First-principles data

* Hf4Pt4TlInSb2 (I-4): DFT (LDA) hole mass (harmonic mean over directions) 0.404 m_e
* monoclinic MgZn3Hg2S2Se4 (Cm): DFT-PBEsol hole mass (harmonic mean over directions) 0.179 m_e
* monoclinic Bi2Sb2SeTe5 (Cm): DFT-r2SCAN hole mass (harmonic mean over directions) 0.169 m_e
* C6H11F6N2P (P21/c): DFT (LDA) (remark: doubtful) hole mass (harmonic mean over directions) 6.745 m_e
* hexagonal CaCdPH (P6_3mc), -2% (0001) biaxial strain: TASK hole mass (harmonic mean over directions) 0.557 m_e
* triclinic C4H8N10O8 (P-1): rVV10 (remark: doubtful) hole mass (harmonic mean over directions) 5.143 m_e
* Ga3Al4P6As (R3m): DFT-r2SCAN hole mass (harmonic mean over directions) 0.297 m_e
* tetragonal Rb2TiWN4 (I-4): DFT-PBEsol hole mass (harmonic mean over directions) 0.676 m_e